DFT results

MgTe9 [C2]; r2SCAN+rVV10; formation enthalpy: -0.2 eV atom⁻¹
Li2AuTaTe4 [P-42m]; r²SCAN; formation enthalpy: -0.6 eV atom⁻¹
Mo4Ga3Al17 [P321]; r²SCAN; formation enthalpy: -0.2 eV atom⁻¹
Pd3TeO6 [R-3]; r²SCAN; formation enthalpy: -0.6 eV atom⁻¹
La2NiBi6 [P-4m2]; r²SCAN; formation enthalpy: -0.5 eV atom⁻¹
La3Ga5O12 [Ia-3d]; r²SCAN; formation enthalpy: -2.7 eV atom⁻¹
BeTi(BO3)2 [R-3]; r²SCAN; formation enthalpy: -2.7 eV atom⁻¹
HgAl2SiP4 [I-42m]; HSE; formation enthalpy: -0.4 eV atom⁻¹